Within r2SCAN+rVV10, Hf4Sn3Te3S8 (space group No. 143) is found to have a density ρ of 5.48 g/cm3, an energy above the convex hull of competing phases of 55 meV atom⁻¹ and a cohesive energy E_c of 5.09 eV per atom.

Within PBE, full-Heusler Fe2TiSb is found to have a magnetic moment per atom of 0.00 μB/atom.

Within r²SCAN, tavorite Fe(SO4)F (space group No. 15) is found to have a ΔE_f of -1.72 eV per atom.

Within PBE, Te (space group No. 63) is found to have a density ρ of 5.50 g/cm3, a cohesive energy E_c of 2.31 eV per atom and a density of states at the Fermi energy of 0.46 per eV per atom. When Te (P3121) is measured, the cohesive energy is 2.04 eV per atom (heat of atomisation). When Te (hexagonal-rhombohedral, P3121) is measured, the density is 6.25 g/cm³.